DFT results

| formula | symmetry | functional | result |
|---|---|---|---|
| MgPdAl<sub>2</sub> | Cmcm | r2SCAN | calculated density 4.48 g/cm³; decomposition energy (negative if stable) 6 meV per atom; cohesive energy of the solid 3.79 eV per atom; DOS(E<sub>F</sub>) 0.28 per eV per atom |
| KTa<sub>2</sub>Se<sub>4</sub> | Imm2 | r2SCAN | calculated density 6.66 g/cm³; cohesive energy of the solid 4.95 eV per atom; DOS(E<sub>F</sub>) 0.43 per eV per atom |
| RaNH | I4mm | r2SCAN | calculated density 6.94 g/cm³; cohesive energy of the solid 3.47 eV per atom |
| Cr<sub>2</sub>Be<sub>3</sub>B | P6<sub>3</sub>/mmc | r2SCAN | calculated density 4.76 g/cm³; decomposition energy (negative if stable) 80 meV per atom; cohesive energy of the solid 4.31 eV per atom; DOS(E<sub>F</sub>) 0.42 per eV per atom |